## reaction Mo(PhEt)2* → Mo(cyclo[C(CHCH3)CHCHCHCHCH])(PhEt)* + H* on Mo(110) precovered with 4.6 NH per nm², 1.75 nm² cell, PhEt: ethylbenzene
harmonic transition-state theory on r2SCAN+rVV10//rev-vdW-DF2 results
remark: the same calculation in rev-vdW-DF2 missed its lab check on clean surfaces' barriers; the barrier may be far too high, as the path may not begin at the reactant's lowest pose; may be too fast, as any rise to the separated fragments isn't counted
log₁₀ of the forward rate constant k_f (s⁻¹) at 200 °C: 10.6
log₁₀ of the forward rate constant k_f (s⁻¹) at 300 °C: 11.1
log₁₀ of the forward rate constant k_f (s⁻¹) at 400 °C: 11.5

## H2O2* dissociation to OOH* + H* on CH2CHCH2/Ir(111) with 2.9 CH2CHCH2 species/nm², periodic surface cell of 1.03 square nanometres
harmonic transition-state theory on optB88-vdW//rev-vdW-DF2 results
remark: the same calculation in rev-vdW-DF2 missed its lab check on clean surfaces' barriers
log₁₀ of the forward rate constant k_f (s⁻¹) at 200 °C: 7.5
log₁₀ of the forward rate constant k_f (s⁻¹) at 300 °C: 8.2
log₁₀ of the forward rate constant k_f (s⁻¹) at 400 °C: 8.8